With MACE-MPA-0 (machine-learned potential), we obtain for Pd2CuSn (I4/mmm, #139) (-4.5% (010) biaxial strain) a min. optical phonon freq. at Γ (imag. as negative) of 100.2 cm^-1.

Calculations on HgB2C8N8 (P-3m1) (-1.5% biaxial strain in the (0001) plane) with PET-MAD-S 1.6+D3(BJ) (machine-learned potential) yield an elastic strain energy of 0.685 meV per atom and a direction-averaged in-plane stress σip (positive for tension) of -0.451 GPa.

With LDA, we obtain for Li2SiSe3 (Imm2, #44) a computed smallest direct gap of 0.942 eV.

With PBEsol, we obtain for Sc2TiAl (Fm-3m) a min. optical phonon freq. at Γ (imag. as negative) of 170.3 cm^-1.